BaTb2PdO5 in P4/mbm was studied in r²SCAN, where its modulus of elasticity in shear equals 70.1 GPa, its elastic modulus equals 182 GPa, its Poisson ratio equals 0.30, its ρ equals 8.48 g/cm³, its bulk modulus B equals 148 GPa and its universal anisotropy index A^U equals 0.27. V5PdPt4 in P4/mmm was studied in r²SCAN, where its modulus of elasticity in shear equals 124 GPa, its elastic modulus equals 310 GPa, its Poisson ratio equals 0.25, its ρ equals 13.3 g/cm³, its bulk modulus B equals 210 GPa and its universal anisotropy index A^U equals 1.1. CuAgAu4Zn2 in R-3m was studied in r²SCAN, where its modulus of elasticity in shear equals 17.2 GPa, its elastic modulus equals 49.6 GPa, its Poisson ratio equals 0.44, its ρ equals 14.3 g/cm³, its bulk modulus B equals 135 GPa and its universal anisotropy index A^U equals 21. In2SnS4 in Cmcm was studied in r²SCAN, where its modulus of elasticity in shear equals 28.6 GPa, its elastic modulus equals 74.8 GPa, its Poisson ratio equals 0.31, its ρ equals 5.08 g/cm³, its bulk modulus B equals 64.9 GPa and its universal anisotropy index A^U equals 0.35. As measured, In11Sn5.5S22 (alloy) has a density of 4.98 g/cm³ (single crystal, experimental density). SrAgF4 in I41/a was studied in r²SCAN, where its modulus of elasticity in shear equals 20.4 GPa, its elastic modulus equals 54.4 GPa, its Poisson ratio equals 0.33, its ρ equals 5.04 g/cm³, its bulk modulus B equals 40.3 GPa and its universal anisotropy index A^U equals 2.4. CaLaAu2 in Fm-3m was studied in r²SCAN, where its modulus of elasticity in shear equals 22.3 GPa, its elastic modulus equals 60.2 GPa, its Poisson ratio equals 0.35, its ρ equals 9.44 g/cm³, its bulk modulus B equals 67.3 GPa and its universal anisotropy index A^U equals 0.00. Within r²SCAN, pseudobrookite-type Sc2TiO5 is found to have a modulus of elasticity in shear of 69.6 GPa, an elastic modulus of 185 GPa, a Poisson ratio of 0.33, a ρ of 3.62 g/cm³, a bulk modulus B of 176 GPa and a universal anisotropy index A^U of 1.0. Within r2SCAN+rVV10, Sr8AuBi5 in I-4 is found to have a modulus of elasticity in shear of 18.1 GPa, an elastic modulus of 45.7 GPa, a Poisson ratio of 0.26, a ρ of 6.35 g/cm³, a bulk modulus B of 31.9 GPa and a universal anisotropy index A^U of 0.49. Within r²SCAN, MnRh5B2 in Immm is found to have a modulus of elasticity in shear of 86.6 GPa, an elastic modulus of 230 GPa, a Poisson ratio of 0.33, a ρ of 10 g/cm³, a bulk modulus B of 220 GPa and a universal anisotropy index A^U of 0.88. Within r²SCAN, Ti6CuSb2 in P-62m is found to have a modulus of elasticity in shear of 65.6 GPa, an elastic modulus of 167 GPa, a Poisson ratio of 0.27, a ρ of 6.21 g/cm³, a bulk modulus B of 119 GPa and a universal anisotropy index A^U of 0.22. SrNiPN in P4/nmm was studied in r²SCAN, where its modulus of elasticity in shear equals 66.8 GPa, its elastic modulus equals 169 GPa, its Poisson ratio equals 0.26, its ρ equals 5.34 g/cm³, its bulk modulus B equals 118 GPa and its universal anisotropy index A^U equals 0.04. Within r²SCAN, Fe2AlSi in P4/mmm is found to have a modulus of elasticity in shear of 146 GPa, an elastic modulus of 364 GPa, a Poisson ratio of 0.25, a ρ of 6.47 g/cm³, a bulk modulus B of 238 GPa and a universal anisotropy index A^U of 0.13. Within r²SCAN, Mn4GaAlC2 in P-6m2 is found to have a modulus of elasticity in shear of 105 GPa, an elastic modulus of 260 GPa, a Poisson ratio of 0.24, a ρ of 6.26 g/cm³, a bulk modulus B of 166 GPa and a universal anisotropy index A^U of 0.05. Y2NiAs in Amm2 was studied in r²SCAN, where its modulus of elasticity in shear equals 53.8 GPa, its elastic modulus equals 135 GPa, its Poisson ratio equals 0.25, its ρ equals 6.06 g/cm³, its bulk modulus B equals 90.7 GPa and its universal anisotropy index A^U equals 0.16. Ba4N12Te in R-3 was studied in r²SCAN, where its modulus of elasticity in shear equals 18.9 GPa, its elastic modulus equals 47.2 GPa, its Poisson ratio equals 0.25, its ρ equals 4.14 g/cm³, its bulk modulus B equals 29.9 GPa and its universal anisotropy index A^U equals 0.45. Within r²SCAN, PdSe in P42/m is found to have a modulus of elasticity in shear of 24.8 GPa, an elastic modulus of 68.9 GPa, a Poisson ratio of 0.39, a ρ of 7.68 g/cm³, a bulk modulus B of 103 GPa and a universal anisotropy index A^U of 0.98. Experiment gives PdSe (P42/m) a density of 7.8 g/cm³. Zr3Bi in P2_1/m was studied in r²SCAN, where its modulus of elasticity in shear equals 37.7 GPa, its elastic modulus equals 98.8 GPa, its Poisson ratio equals 0.31, its ρ equals 8.31 g/cm³, its bulk modulus B equals 85.0 GPa and its universal anisotropy index A^U equals 1.5. Within r²SCAN, MgPd6Zn in P4/mmm is found to have a modulus of elasticity in shear of 38.5 GPa, an elastic modulus of 107 GPa, a Poisson ratio of 0.39, a ρ of 10.2 g/cm³, a bulk modulus B of 156 GPa and a universal anisotropy index A^U of 2.3. Cu2AsS3 in Cc was studied in r²SCAN, where its modulus of elasticity in shear equals 16.7 GPa, its elastic modulus equals 45.7 GPa, its Poisson ratio equals 0.37, its ρ equals 4.41 g/cm³, its bulk modulus B equals 52.3 GPa and its universal anisotropy index A^U equals 4.3. Within r²SCAN, V2CrZn in P4/mmm is found to have a modulus of elasticity in shear of 85.1 GPa, an elastic modulus of 218 GPa, a Poisson ratio of 0.28, a ρ of 7.04 g/cm³, a bulk modulus B of 166 GPa and a universal anisotropy index A^U of 0.31. Ta7Nb2Pd in P-1 was studied in r²SCAN, where its modulus of elasticity in shear equals 59.5 GPa, its elastic modulus equals 162 GPa, its Poisson ratio equals 0.36, its ρ equals 14.7 g/cm³, its bulk modulus B equals 196 GPa and its universal anisotropy index A^U equals 0.07. Within r²SCAN, La2Ru3Zn in R-3m is found to have a modulus of elasticity in shear of 20.3 GPa, an elastic modulus of 57.7 GPa, a Poisson ratio of 0.42, a ρ of 9.43 g/cm³, a bulk modulus B of 121 GPa and a universal anisotropy index A^U of 1.8. Within r²SCAN, LaCuAsF in P4/nmm is found to have a modulus of elasticity in shear of 53.5 GPa, an elastic modulus of 137 GPa, a Poisson ratio of 0.28, a ρ of 7.06 g/cm³, a bulk modulus B of 102 GPa and a universal anisotropy index A^U of 0.36. Within r²SCAN, KCdAsO4 in R-3 is found to have a modulus of elasticity in shear of 22.1 GPa, an elastic modulus of 58.9 GPa, a Poisson ratio of 0.33, a ρ of 4.04 g/cm³, a bulk modulus B of 59.4 GPa and a universal anisotropy index A^U of 0.62.